Simulation summary

Compound	System	Method	Remark	Result
cleavage of hydrogen from surface-bound CH2NH2, with CHNH2 and H both staying adsorbed, on RuAl(100) terminated by aluminum	-	rev-vdW-DF2	this method missed its lab check	ETS − EIS, with the adsorbed reactant as initial state 1.67 eV
stack of α-In2Se3-type Ga2Se3 (fourfold side up), α-In2Se3-type Ga2Se3 (fourfold side down) and α-In2Se3-type Ga2Se3 (fourfold side up) (bottom to top) in AcBbA BcCaB CbAaC stacking	anion positions in capital letters, lowest atomic plane first	HSE06-D3(BJ) on r²SCAN+rVV10 geometries	not checked against measurements	change in electrostatic potential from the bottom vacuum to the top vacuum 1346.6 mV; 2D sheet polarization normal to the plane (positive toward the top) 11.923 pC/m